When an Ir substitutional on Zr in monoclinic ZrO2 (P21/c, #14) (charge 0, spin 1/2, about C1 symmetry, nucleus: O with 1 Ir at 2.07 Å and 3 Zr at 2.19 to 2.32 Å, 2.07 Å from the atom with the most spin) is calculated with r2SCAN on HSE06 geometries (remark: in a test radical the isotropic part was over 25% off the all-electron value), the ¹⁷O isotropic hyperfine coupling constant is -14.1 MHz and the anisotropic ¹⁷O hyperfine coupling constant b (A∥ = a + 2b) is -8.99 MHz.

When a Sn substitutional on Zn next to a Cu substitutional on Zn in wurtzite ZnO (P63mc, #186) (charge +2, spin 1/2, about C1 symmetry, nucleus: O with 1 Sn at 1.95 Å, 2 Zn at 2.04 Å and 1 Cu at 2.30 Å, 2.3 Å from the atom with the most spin) is calculated with HSE06, the ¹⁷O isotropic hyperfine coupling constant is 2.60 MHz, the anisotropic ¹⁷O hyperfine coupling constant b (A∥ = a + 2b) is -0.62 MHz, the e²qQ/h for ¹⁷O is -4.60 MHz, the asymmetry of the EFG tensor is 0.41, the atomic spin population (Voronoi partitioning) is -0.001 electrons and the p-orbital spin population in the atom's PAW sphere is 0.001 electrons.